DFT results

| formula | space group | theory | remark | result |
|---|---|---|---|---|
| Ga4Te2SeS | Pm | rev-vdW-DF2 | - | highest zone-centre vibration of the computed cell 302.3 cm⁻¹; energy of mixing from Ga2TeS and Ga2TeSe in the P2/m structure 3.330 meV/atom |
| Ni9Ga3B2C | P-3m1 | PET-OMat-S (machine-learned potential) | - | highest zone-centre vibration of the computed cell 721.3 cm⁻¹ |
| AuAgRh2P4O16 | C2/m, no. 12 | MACE-MPA-0 (machine-learned potential) | - | highest zone-centre vibration of the computed cell 960.9 cm⁻¹ |
| BaSrZr2O6 | Imm2 | MACE-MPA-0 (machine-learned potential) | - | highest zone-centre vibration of the computed cell 740.9 cm⁻¹; energy of mixing from SrZrO3 and BaZrO3 in the Imma structure 9.136 meV/atom |
| AlInGa2PSb3 | Pm | DFT (LDA) | - | highest zone-centre vibration of the computed cell 371.5 cm⁻¹ |
| AlSc3As4S16 | I-4, no. 82 | PET-OMat-S (machine-learned potential) | - | highest zone-centre vibration of the computed cell 443.6 cm⁻¹ |
| Co4Ag4CuRu3 | Cm | MACE-MPA-0 (machine-learned potential) | - | highest zone-centre vibration of the computed cell 240.8 cm⁻¹ |
| Zn2Ca2SO3 | Pmm2, no. 25 | MACE-MPA-0 (machine-learned potential) | - | highest zone-centre vibration of the computed cell 457.7 cm⁻¹ |
| AgBSe2 | I-42d, no. 122 | MACE-MPA-0 (machine-learned potential) | - | highest zone-centre vibration of the computed cell 495.8 cm⁻¹ |
| AgSr2SbO6 | I4/m, no. 87 | MACE-MPA-0 (machine-learned potential) | - | highest zone-centre vibration of the computed cell 618.0 cm⁻¹ |
| CuNb6AsP | P-6, no. 174 | MACE-MPA-0 (machine-learned potential) | - | highest zone-centre vibration of the computed cell 278.6 cm⁻¹ |
| Lu4Te3S2O2 | C2, no. 5 | MACE-MPA-0 (machine-learned potential) | - | highest zone-centre vibration of the computed cell 556.6 cm⁻¹ |
| HfVSn2O8 | Immm | SevenNet-0 (machine-learned potential) | - | highest zone-centre vibration of the computed cell 711.5 cm⁻¹; energy of mixing from VSnO4 and HfSnO4 in the Cmmm structure 19.69 meV/atom |
| Nb2La2CaBa3O12 | Pm, no. 6 | SevenNet-0+D3(BJ) (machine-learned potential) | - | highest zone-centre vibration of the computed cell 738.5 cm⁻¹ |
| Hg2ZnMgSTe3 | Pm, no. 6 | MACE-MPA-0 (machine-learned potential) | - | highest zone-centre vibration of the computed cell 285.5 cm⁻¹; energy of mixing from MgZn3STe3 and MgHg3STe3 in the Pm structure 6.887 meV/atom |
| In2Ce3 | Immm, no. 71 | PET-OMat-S (machine-learned potential) | doubtful: it relaxed to a cell whose proportions differ from the given one's by over 8% | highest zone-centre vibration of the computed cell 154.0 cm⁻¹ |
| BaSrCa4P2Sb2 | I4mm | DFT-PBEsol | - | highest zone-centre vibration of the computed cell 339.0 cm⁻¹; energy of mixing from BaCa2PSb and SrCa2PSb in the P4mm structure 5.046 meV/atom |
| SiGe7 | Amm2, no. 38 | Tersoff (force field) | - | highest zone-centre vibration of the computed cell 451.9 cm⁻¹; energy of mixing from Si and Ge in the I4/mmm structure 4.208 meV/atom |
| Cr4Cd2SrBaO16 | P-4m2, no. 115 | DFT-PBEsol | - | highest zone-centre vibration of the computed cell 970.5 cm⁻¹ |
| Pb5STeSe3 | Imm2, no. 44 | SevenNet-l3i5 (machine-learned potential) | - | highest zone-centre vibration of the computed cell 171.4 cm⁻¹ |
| In2TeS | Ima2, no. 46 | DFT-PBEsol | - | highest zone-centre vibration of the computed cell 297.2 cm⁻¹ |
| Cs2TaBr2Cl2I2 | Fmmm | MACE-MPA-0 (machine-learned potential) | - | highest zone-centre vibration of the computed cell 276.0 cm⁻¹; energy of mixing from Cs2TaCl4I2 and Cs2TaBr4I2 in the I4/mmm structure -4.017 meV/atom |
| Pb7Pt2Pd | Fmm2, no. 42 | EAM (force field) | - | highest zone-centre vibration of the computed cell 119.9 cm⁻¹ |
| Bi2Rb2O5 | P1, no. 1 | DFT-r2SCAN | doubtful: the cells may differ in a second way, such as a distortion that only some of them made, so their differences needn't come from the stated change | highest zone-centre vibration of the computed cell 616.8 cm⁻¹; hole mass (harmonic mean over directions) 4.910 m_e |
| Cs2Br2Cl3F | P3m1, no. 156 | SevenNet-l3i5+D3(BJ) (machine-learned potential) | doubtful: it relaxed to a cell whose proportions differ from the given one's by over 8% | highest zone-centre vibration of the computed cell 335.5 cm⁻¹ |
| Y9Al3S2O | P-3m1 | SevenNet-0 (machine-learned potential) | - | highest zone-centre vibration of the computed cell 363.5 cm⁻¹ |
| InAlW2O8 | P-3m1, no. 164 | PET-OMat-S (machine-learned potential) | - | highest zone-centre vibration of the computed cell 944.8 cm⁻¹ |
| Rh6CaBaGe4 | P6/mmm, no. 191 | DFT-HSE06 | - | highest zone-centre vibration of the computed cell 305.9 cm⁻¹ |
| SiGeC4N8 | P-43m | DFT-PBEsol | - | highest zone-centre vibration of the computed cell 2453 cm⁻¹ |
| AuAgB2O4 | C2, no. 5 | BLYP+D3(BJ) | doubtful: it relaxed to a cell whose proportions differ from the given one's by over 8% | highest zone-centre vibration of the computed cell 1262 cm⁻¹; energy of mixing from AgBO2 and AuBO2 in the C2/c structure -15.39 meV/atom |
| PtNiRh8Hf6 | I4/mmm, no. 139 | MACE-MPA-0 (machine-learned potential) | - | highest zone-centre vibration of the computed cell 192.8 cm⁻¹; energy of mixing from Hf3Rh4Ni and Hf3Rh4Pt in the P4/mmm structure -13.55 meV/atom |
| Cd2Cu2Cs2SeS3 | Cm, no. 8 | DFT-PBEsol | - | highest zone-centre vibration of the computed cell 397.5 cm⁻¹ |